{"formula": "the reaction Ru(cymene)* → Ru(cyclo[C(CH(CH3)2)CHCHC(CH2)CHCH])* + H* on Ru(0001)", "case": "cymene: p-cymene", "xc": "rev-vdW-DF2", "C-H separation at the saddle point for the dissociating bond [angstrom]": 1.57, "magnitude of the TS imaginary frequency with the slab atoms held fixed [cm-1]": 959, "net Bader charge of the adsorbate at the transition state [e]": 0.08, "ZPVE correction to the forward barrier height [eV]": -0.17}